Crystal; Space group; System; Method; Remark; Result
amorphous ternary oxide containing indium and zinc in a mole ratio of 2 to 1; -; "In atom (bonded to 6 O; 2.90 Å from the defect) at interstitial H (charge +1; as a hydroxyl; nearest metals In at 2.6 Å, In at 2.7 Å, In at 2.7 Å, Zn at 2.8 Å and In at 2.9 Å)"; HSE06 on r2SCAN geometries; "such values missed their lab check, which had only other elements; a learned potential made the glass; includes a lasting rearrangement of the glass"; quadrupole coupling C_Q of ¹¹⁵In -88 MHz
gas-phase [Cu(iPr-amd)] + Cl ⟶ [Cu(CH₃CH(CH₃)NC(CH₂)NCH(CH₃)CH₃)] + HCl; -; iPr-amd: N,N'-diisopropylacetamidinate; transition-state theory with Eckart tunneling on ωB97M-V//ωB97X-D3(BJ); "not checked against measurements; a lower saddle may exist; the pair may be trapped as a complex"; "log10 of the rate constant in cm³ molecule⁻¹ s⁻¹ (100 °C, high-pressure limit) -10.3; log10 of the rate constant in cm³ molecule⁻¹ s⁻¹ (200 °C, high-pressure limit) -10.6; log10 of the rate constant in cm³ molecule⁻¹ s⁻¹ (300 °C, high-pressure limit) -10.7; log10 of the rate constant in cm³ molecule⁻¹ s⁻¹ (400 °C, high-pressure limit) -10.8"
the reaction Rh(acac)(cod)* → Rh(acac)* + cod* on Rh(111) precovered with 23.5 B per nm²; -; 1.57 nm² cell, acac: acetylacetonate, cod: 1,5-cyclooctadiene; harmonic transition-state theory on RPBE//rev-vdW-DF2; "the surface itself rearranges; an adsorbed state may be short-lived; the layer has a lower arrangement that the search missed; the barrier may be far too high, as the path may not begin at the reactant's lowest pose; the layer rearranges into a higher form than its reference, and a lower one may exist; the search may have missed a lower arrangement of the layer; the path may rise further; only an estimate, as no saddle converged; may be too fast, as any rise to the separated fragments isn't counted"; "log10 of the forward rate constant in s⁻¹ (200 °C) 8.6; log10 of the forward rate constant in s⁻¹ (300 °C) 9.4; log10 of the forward rate constant in s⁻¹ (400 °C) 10.0"
aqueous Ge-Si scission with F⁻ as the etching species (GeH₂(SiH₃)-SiH₃ cluster for SiGe); -; direct reaction in 1 M etchant without forming an adduct, 6 extra explicit solvent waters; ωB97M-V/SMD//B3LYP-D4; this method missed its lab check; "Gibbs energy of the reactant complex relative to the separated reactants (25 °C) 18.6 kJ/mol; Gibbs energy of the first intermediate relative to the separated reactants (with the bond broken and a new group on the center, 25 °C) 158.6 kJ/mol; Gibbs energy of the second intermediate relative to the separated reactants (with the bond broken and a new group on the center, 25 °C) 153.1 kJ/mol; Gibbs energy of the third transition state relative to the separated reactants (H transfer, 25 °C) 158.8 kJ/mol; Gibbs energy of the product complex relative to the separated reactants (25 °C) 40.5 kJ/mol"
aqueous-phase ligand exchange equilibrium [Au(C₃H₄N₂)(H₂O)₃]³⁺ + C₃H₄N₂ ⇄ [Au(C₃H₄N₂)₂(H₂O)₂]³⁺ + H₂O; -; ligand, in any protonation state: pyrazole; r2SCAN-D4/SMD//B3LYP-D4 with no outer waters; "the same calculation in ωB97M-V/SMD missed its lab check; the method's mean absolute error on like measurements is 10.1 log units"; log10 of the binding constant at 25 °C 14.6
HiPr-amd adsorbed on Al-terminated NiAl(100); -; HiPr-amd: N,N'-diisopropylacetamidine; detailed balance with unit sticking on rev-vdW-DF2; this method missed its lab check on binding energies; "log10 of the desorption rate constant in s⁻¹ (200 °C) -8.0; log10 of the desorption rate constant in s⁻¹ (300 °C) -2.9; log10 of the desorption rate constant in s⁻¹ (400 °C) 0.6"
SrO-terminated tetragonal SrTiO₃ (001), originally clean, after adsorbing 5.0 HBr per square nanometre; -; reaction HBr(g) → HBr(surface, split or whole), 1.21 nm² supercell; r2SCAN+rVV10; "not checked against measurements; a rebuilt layer, which a real surface needn't reach"; "mean reaction energy (from zero up to this coverage) -2.28 eV; mean reaction energy (from 2.5 per nm² up to this coverage) -1.98 eV"
excess boron atom in a-Ti₄₂Si₈N₅₀; -; in one cell, at the highest saddle of the easiest endless path, with nearby atoms N 1.50, N 1.55, Ti 2.24, Ti 2.44, Ti 2.44, Ti 2.46, Ti 2.83 Å away, without zero-point energy; r²SCAN; "not checked against measurements; an unconverged hop may be higher; for H in metallic glasses such barriers are mostly above the measured ones; a learned potential made the glass"; "activation energy of permeation (per atom, from α-rhombohedral B) 1.96 eV; activation energy of diffusion 3.16 eV"
cubic yttrium sesquioxide; -; pair made of Y-site Si and Y-site Al, charge +1, C1 symmetry, local vibrational mode: the 3rd highest of 5, mainly a stretch of O-Si; r²SCAN; its lab check passed, but had no case like this; "isotope shift of the harmonic wavenumber (³⁰Si in place of ²⁸Si at the defect's Si) -8.5 cm-1; isotope shift of the harmonic wavenumber (¹⁸O in place of ¹⁶O at an O 1.69 Å from the defect's Si) -20.3 cm-1"
amorphous ternary oxide containing gallium and zinc in a mole ratio of 1 to 2; -; "Zn atom (neighbours O at 1.98, 2.09 and 2.10 Å; H at 1.75 Å; nearest metal Ga at 2.74 Å; 1.68 Å from the defect) at an O vacancy holding one H (charge 0; as H on metal; the missing O was bonded to 2 Ga and 1 Zn; nearest metals Zn at 1.7 Å, Ga at 2.1 Å, Ga at 2.1 Å, Ga at 3.4 Å and Zn at 3.4 Å)"; HSE06 on r2SCAN geometries; "a learned potential made the glass; it may ionize in a larger cell; this form is never the stable one in HSE06"; "net s spin on the atom (in its PAW sphere) 0.011 electrons; net p spin on the atom (in its PAW sphere) 0.015 electrons; net d spin on the atom (in its PAW sphere) 0.013 electrons"
pristine Ta(110); -; "F atom (bonded to 3 Ta of the surface; one of 5 alike) of reacted SF6 (split into FS (on Ta) and 5 × F (on Ta)), coverage 0.81 × 10¹⁴ cm⁻²"; PBEsol ΔSCF on r2SCAN+rVV10 geometries; "its lab check passed, but had no case like this; other products may be lower"; core-level F 1s binding energy (from the Fermi level, calibrated to one measured line) 685.56 eV
TaSi2; P6222; Cl migration by the interstitial mechanism, in the fastest direction, within the (001) plane; RPBE + harmonic transition-state theory on rescaled r2SCAN geometries and vibrations; "not checked against measurements; one saddle of the network is mostly a move of host atoms, with an assumed prefactor; most of the impurity would be trapped at vacancies, so a measured diffusivity would be lower"; "log10 of the diffusivity in m²/s (100 °C) -17.7; log10 of the diffusivity in m²/s (400 °C) -12.8; log10 of the diffusivity in m²/s (800 °C) -10.6; activation energy of diffusion (Arrhenius slope at 400 °C) 0.81 eV; log10 of the diffusion prefactor D0 in m²/s (400 °C) -6.8"